Calculated properties

compound  space group  case  method  remark  result
Rb2NaHgF6  Fm-3m  O substituting for F, 1 in 24  DFT-HSE06  doubtful: the cells may differ in a second way, such as a distortion that only some of them made, so their differences needn't come from the stated change  DOS near E_F (about ±0.4 eV) 0.265 states/eV per atom
Ti4CrPd3 (110) surface  P4/mmm  4.1 Å film  DFT-r2SCAN  doubtful  surface energy per unit area 1.80 J m-2
Rb2MgClBr3  Immm  (100) surface, 10.0 Å film  HSE12+SOC  doubtful: it includes the strain energy of another functional's geometry  surface energy per unit area 0.17 J m-2
BaRhO6I  P312  -  DFT-PBEsol  -  elastic-constant Debye temperature T_D 354.6 K